First-principles data

- an O vacancy with added N near the interface of amorphous HfO2 on amorphous SiO2 (model 2), 1.0 Å into the amorphous HfO2 from interface 1: r2SCAN (remark: one site in one model; a lower structure may be missing; includes a wider rearrangement of the stack; an unsure charge correction; not checked against measurements) N binding energy with E_F at the valence band edge of a-HfO2 (free-atom reference, positive = bound) 4.83 eV